Computed values

* K₂PtSe₂ (Cmc2₁): DFT (PBEsol) (remark: without LO-TO splitting) top zone-centre optical mode 222 cm^-1
* LaAu₂Si₂ (I4/mmm): HSEsol lowest optical-branch frequency at the BZ center (negative for an imaginary mode) 66.99 cm^-1
* In₅PAs₃Sb (Imm2): DFT (PBEsol) volume 29 Å3/atom
* TaPtSi (P6₃mc): r2SCAN+rVV10 D(E) averaged from about 0.2 eV below to about 0.2 eV above E_F 0.575 states/eV per atom
* Mg₂Hg₃S₄Te (R3m): DFT (r2SCAN) lowest optical-branch frequency at the BZ center (negative for an imaginary mode) 19.39 cm^-1
* LaSc₂Ga₂ (I4/mmm): DFT (PBEsol) D(E) averaged from about 0.2 eV below to about 0.2 eV above E_F 0.868 states/eV per atom, Voigt–Reuss–Hill shear modulus 37.11 GPa, aggregate Young's modulus Y (VRH) 94.20 GPa, elastic stiffness coefficient c11 91.68 GPa, elastic stiffness coefficient c12 57.41 GPa, elastic stiffness coefficient c13 47.44 GPa
* Ti₆Nb₄CoPd (I4/mmm): MACE-MPA-0 (machine-learned potential) volume 17 Å3/atom
* ordered HgGa₀.₅Al₀.₅ (C2/m): PBEsol+D3 (remark: doubtful) mean carrier speed at the Fermi energy 11.41 10⁵ m/s
* InGa3As2N2 (Pm): PET-OMAD-S (machine-learned potential) volume 17 Å3/atom
* Sr₂RuGa (R3m), at 1.5 gigapascals: DFT (PBEsol) D(E) averaged from about 0.2 eV below to about 0.2 eV above E_F 0.845 states/eV per atom, mean carrier speed at the Fermi energy 3.317 10⁵ m/s
* K₃ClBr₂ (P3̄m1): DD-r2SCANH calculated electronic band gap 7.6 eV
* orthorhombic NiGe (Pnma), +1.6% biaxial strain in the (010) plane: DFT (PBEsol) (remark: without LO-TO splitting) top zone-centre optical mode 273 cm^-1
* NaAlTe₂ (I4̄2d): PET-MAD-S 1.6 (machine-learned potential) (remark: without LO-TO splitting) top zone-centre optical mode 330 cm^-1
* RbCsAg₃AuP₂ (Cm): DFT (PBEsol) K_0 33 GPa
* In₂AlGaPAs₃ (Cm): DFT (PBEsol) volume 25 Å3/atom
* YGeTe₃ (P3̄1m), at the lattice parameters of ScGeTe₃: HSE06+D3(BJ) calculated lowest direct bandgap 0.995 eV
* SrYScTe₄ (P2/m): hybrid DFT (HSE06) average distance d_avg from Y to the 6 nearest atoms 3.054 Å, average distance d_avg from Sc to the 6 nearest atoms 2.980 Å
* SrNbNO₂ (P4mm): DFT (r2SCAN) lattice parameter a 3.934 Å, lattice constant c 4.537 Å, calculated density 5.357 g/cm3, mean NN distance 2.050 Å, minimum distance from N to its nearest neighbors 1.800 Å, maximum first-shell N–neighbour separation r_max 1.800 Å
* Au₂CdSiTe₄ (I4̄2m): DFT (r2SCAN) Voigt–Reuss–Hill shear modulus 16.14 GPa, aggregate Young's modulus Y (VRH) 43.93 GPa, elastic stiffness coefficient c11 67.26 GPa, elastic stiffness coefficient c12 46.11 GPa, elastic stiffness coefficient c13 45.65 GPa, elastic stiffness coefficient c33 63.06 GPa
* NaAlPH (P6₃mc), at 10 gigapascals: AK13 average ε_∞ 4.707, n_∞ (orientational average) 2.170, optical anisotropy Δn (n_e − n_o) -0.393
* Al2Sn2SeS3 (Fmm2): MACE-MPA-0 (machine-learned potential) K_0 33 GPa
* BaAsH (R3m): PET-MAD-S 1.6 (machine-learned potential) K_0 33 GPa
* HfSe₂ (R3̄m), biaxial ε_∥ = +3%, (0001) plane: rev-vdW-DF2 energy difference ΔE with respect to the unstrained lattice 17.77 meV atom⁻¹, mean in-plane stress σ_∥ (positive = tensile) 3.535 GPa
* Fe₃Ge (Pm3̄m), uniaxially strained by -3% along [111], zero transverse strain: DFT (PBEsol) lowest optical-branch frequency at the BZ center (negative for an imaginary mode) 182.1 cm^-1